mercury monohydride (No. 70) was studied in r²SCAN+rVV10, where its electric field gradient (EFG) V_zz at mercury nuclei equals 13.5 ×10²¹ V/m², its mercury electric field gradient (EFG) asymmetry parameter equals 0.26, its modulus of the mercury nuclear quadrupole coupling e²Qq/h equals 126 MHz and its highest-frequency Hg NQR line equals 63.8 MHz.

Within DFT (r2SCAN), ZrIrAs (No. 44) is found to have an electric field gradient (EFG) V_zz at iridium nuclei of 10.5 ×10²¹ V/m², an iridium electric field gradient (EFG) asymmetry parameter of 0.27, a modulus of the iridium nuclear quadrupole coupling e²Qq/h of 207 MHz and a highest-frequency Ir NQR line of 105 MHz.

Within DFT (r2SCAN), Zr3Co2PtAl3 (No. 189) is found to have an electric field gradient (EFG) V_zz at platinum nuclei of 23.9 ×10²¹ V/m² and a platinum electric field gradient (EFG) asymmetry parameter of 0.00.

Ca2RhIrGe2 (Ibam) was studied in DFT (r2SCAN), where its electric field gradient (EFG) V_zz at iridium nuclei equals 5.82 ×10²¹ V/m², its iridium electric field gradient (EFG) asymmetry parameter equals 0.39, its modulus of the iridium nuclear quadrupole coupling e²Qq/h equals 115 MHz and its highest-frequency Ir NQR line equals 58.9 MHz.

Ba6RuAg (P-31c) was studied in DFT (r2SCAN), where its electric field gradient (EFG) V_zz at barium nuclei equals -5.43 ×10²¹ V/m², its barium electric field gradient (EFG) asymmetry parameter equals 0.09, its modulus of the barium nuclear quadrupole coupling e²Qq/h equals 31.0 MHz, its highest-frequency Ba NQR line equals 15.5 MHz, its electric field gradient (EFG) V_zz at ruthenium nuclei equals 0.13 ×10²¹ V/m² and its ruthenium electric field gradient (EFG) asymmetry parameter equals 0.00.

Fe3PtSb8 (No. 10) was studied in DFT (r2SCAN), where its electric field gradient (EFG) V_zz at platinum nuclei equals 13.6 ×10²¹ V/m² and its platinum electric field gradient (EFG) asymmetry parameter equals 0.40.

Pt2AuZn (No. 123) was studied in DFT (r2SCAN), where its electric field gradient (EFG) V_zz at platinum nuclei equals 7.02 ×10²¹ V/m², its platinum electric field gradient (EFG) asymmetry parameter equals 0.00, its electric field gradient (EFG) V_zz at gold nuclei equals -2.54 ×10²¹ V/m², its gold electric field gradient (EFG) asymmetry parameter equals 0.00, its modulus of the gold nuclear quadrupole coupling e²Qq/h equals 33.6 MHz and its highest-frequency Au NQR line equals 16.8 MHz.

Within DFT (r2SCAN), SrScTiPt2 (No. 119) is found to have an electric field gradient (EFG) V_zz at platinum nuclei of -25.3 ×10²¹ V/m² and a platinum electric field gradient (EFG) asymmetry parameter of 0.58.

SrIrAl4Si2 (No. 123) was studied in DFT (r2SCAN), where its electric field gradient (EFG) V_zz at iridium nuclei equals -7.56 ×10²¹ V/m² and its iridium electric field gradient (EFG) asymmetry parameter equals 0.00.

La2Pt3 (Cmce) was studied in DFT (r2SCAN), where its electric field gradient (EFG) V_zz at lanthanum nuclei equals -5.20 ×10²¹ V/m².

Within DFT (r2SCAN), Ca2Pt2Al3 (No. 12) is found to have an electric field gradient (EFG) V_zz at platinum nuclei of 22.0 ×10²¹ V/m² and a platinum electric field gradient (EFG) asymmetry parameter of 0.52.

Y7AuSe5 (No. 63) was studied in r²SCAN+rVV10, where its electric field gradient (EFG) V_zz at gold nuclei equals -17.4 ×10²¹ V/m², its gold electric field gradient (EFG) asymmetry parameter equals 0.69, its modulus of the gold nuclear quadrupole coupling e²Qq/h equals 230 MHz and its highest-frequency Au NQR line equals 124 MHz.

Rb3CuHg2Cl9 (C2/m) was studied in r²SCAN+U+rVV10, where its electric field gradient (EFG) V_zz at mercury nuclei equals -16.2 ×10²¹ V/m² and its mercury electric field gradient (EFG) asymmetry parameter equals 0.19.

Within DFT (r2SCAN), Sr6NiGa (No. 38) is found to have an electric field gradient (EFG) V_zz at nickel nuclei of 3.52 ×10²¹ V/m², a nickel electric field gradient (EFG) asymmetry parameter of 0.07, a modulus of the nickel nuclear quadrupole coupling e²Qq/h of 13.8 MHz, a highest-frequency Ni NQR line of 6.89 MHz, an electric field gradient (EFG) V_zz at gallium nuclei of -6.88 ×10²¹ V/m² and a gallium electric field gradient (EFG) asymmetry parameter of 0.53.

Within r²SCAN+rVV10, AuAlTe (No. 12) is found to have an electric field gradient (EFG) V_zz at gold nuclei of 42.3 ×10²¹ V/m², a gold electric field gradient (EFG) asymmetry parameter of 0.10, a modulus of the gold nuclear quadrupole coupling e²Qq/h of 559 MHz and a highest-frequency Au NQR line of 280 MHz.

Within DFT (r2SCAN), HfTi2IrAu2Al3 (No. 38) is found to have an electric field gradient (EFG) V_zz at gold nuclei of -9.26 ×10²¹ V/m², a gold electric field gradient (EFG) asymmetry parameter of 0.84, a modulus of the gold nuclear quadrupole coupling e²Qq/h of 122 MHz and a highest-frequency Au NQR line of 68.1 MHz.